Crystal & Space group & Method & Result \\
\hline
scandium gallium aluminum sulfide (ScGaAl2S6) & R3 & DFT (PBE) & lattice parameter along the a axis 6.227 Å; c-axis length 16.82 Å \\
C15 ZrV2 & Fd-3m & vdW-DF-cx & DOS near EF (about ±0.4 eV) 1.750 states/eV per atom \\